Calculated properties

crystal & case & theory & remark & Cl–Al interatomic distance in the final state for the intended bonding pair [Å] \\
\hline
α-AlF3(01-12) at the pentacoordinated surface site & ligand transfer F* + AlCl(CH3)2 → Cl* + AlF(CH3)2, which hands Cl to a top Al atom (originally bonded to 5 F; already with 1 Cl in place of as many F), lateral cell area of 1.92 nm² & r2SCAN+rVV10 & other bonds change too; the ligand ends on another atom & 3.99 \\